First-principles data

- PbCdSe2 (Cm): r2SCAN+rVV10 calculated VBM–CBM gap 0.28 eV
- AlBiO6ScY (R3, no. 146): SevenNet-l3i5 (machine-learned potential) formation energy from the elements -2.69 eV/atom
- Te4TiZr (Cmc21, no. 36): optB88-vdW electronic DOS in a window of about ±0.4 eV centered on the Fermi energy 0.640 states/eV per atom
- KNaO4Se (P-3m1, no. 164): PBEsol a 5.775 angstrom, lattice parameter c 7.378 angstrom, mass density 3.196 g/cc, mean nearest-neighbour (NN) spacing 1.902 angstrom
- hafnium zirconate (P-4m2, no. 115), [001]–[110] shear strain: +2.4%: PBEsol εs 52.2 [observed: Hf0.5Zr0.5O2 (alloy, Pca21): static permittivity 36 (10 nm film, 1 kHz, zero bias, oxygen-rich (10 s ozone dose), ferroelectric, small-signal capacitance)]
- InGaAlP3 (C2221): MACE-MPA-0+D3(BJ) (machine-learned potential) VRH shear modulus G 39.02 GPa, aggregate Young's modulus Y (VRH) 101.8 GPa, highest Γ-point phonon frequency of the simulation cell 419.7 cm⁻¹, energy relative to the Imm2 ordering 3.167 meV per atom
- ZrVF6 (I4/mmm): PBE formation energy from the elements -3.49 eV/atom
- CdHg3S2Te2 (Cmm2, no. 35): Stillinger-Weber (force field) (remark: without LO-TO splitting) highest-frequency Γ mode without LO–TO splitting 340 cm⁻¹
- Se4SiSn (Fmm2, no. 42): MACE-MPA-0 (machine-learned potential) formation energy from the elements -0.32 eV/atom
- AlAs2Ga2Sb (Cm, no. 8), +2% biaxial (001) strain at constant perpendicular cell length: SCAN mh* (harmonic average over directions) 0.092 mₑ
- CaFeNbO6Sr (F-43m, no. 216): revTPSS (remark: doubtful: the run may have ended in a false, metastable or unconverged electronic or spin state) electronic DOS in a window of about ±0.2 eV centered on the Fermi energy 0.496 states/eV per atom, spin polarization near the Fermi level -33.64 %, maximum atom-resolved spin moment 2.384 μB
- C2CaHfNi2 (P-4m2, no. 115), biaxially strained by -3% in the (001) plane: AM05 atomic volume 13.4 Å3/atom